MACE-MPA-0 (machine-learned potential) run on BHfNaO4 (I-4, No. 82) finished: volume = 14.0 Å³ per atom
GLLB-SC run on Li2MgHgF6 (R3), +2% uniaxial strain along [0001] finished: calculated smallest direct gap = 5.913 eV
r2SCAN run on 10H-CSi (P3m1, No. 156) finished: lattice constant a = 3.078 Å, lattice constant c = 25.18 Å, density = 3.222 g/cm³, mean distance to the nearest neighbour = 1.885 Å, shortest distance from Si to its first shell of neighbours = 1.884 Å, longest distance from Si to its first shell of neighbours = 1.894 Å; vs lab value: a = 3.08, c = 25.18 Å (10H); CSi (mixed 4H and 6H, P63mc): density = 3.21 g/cm³ (ceramic, sintered with 1.5 wt% C added, about 0.6 wt% O in powder)
HSE06 run on Sc2BiS4 (C2/m) finished: density of states within about 0.2 eV of the Fermi level = 0.076 states/eV per atom